DFT results

With AMSET (on r2SCAN's bands), we obtain for MgGeP2 (space group I-42d) (light: 450, lifetime: 1, gap: HSE06, bands: semilocal) an electron mobility (μ$_e$) of the cell's absorber of 329.9 cm²/Vs and a hole mobility μ$_p$ in the solar cell of 256.6 cm²/Vs.
Calculations on YPO4 (space group I41/a) with r2SCAN yield an optical dielectric constant calculated with r2SCAN of 3.40.
With the RPA on formation and cohesion (on r2SCAN's orbitals), we obtain for orthorhombic Ca$_3$Sn (space group Pnma, No. 62) a RPA cohesive energy of 2.47 eV/atom.
With r2SCAN+rVV10, we obtain for monoclinic BErH$_6$ (space group P2$_1$/c, No. 14) (NSP calculation) (remark: 4f levels left out) a computed minimum vertical gap between the valence and conduction bands of 2.86 eV.